DFT results

According to r2SCAN, Fe substituting for Co in CoHfF6 in Fm-3m (1 in 4) (remark: doubtful: the run may have ended in a false, metastable or unconverged electronic or spin state) has a substitution energy E_sub of -1.02 eV.
According to PBEsol+D3(BJ), B incorporated on the Ga sublattice (site 1 of 3) in Ga3In3As2Sb4 in Pmm2, orthorhombic (1/6 substitution) (remark: doubtful: it includes the strain energy of another functional's geometry) has a substitution energy E_sub of 1.51 eV.
At the PBEsol level, Hg substituting for Au in Pd2AuZn in P4/mmm (1 in 8) shows a substitution energy E_sub of -0.38 eV.
At the BEEF-vdW level, Ni incorporated on the Pd sublattice in In5PdZr in P4/mmm, tetragonal (1/4 substitution) shows a substitution energy E_sub of 0.70 eV.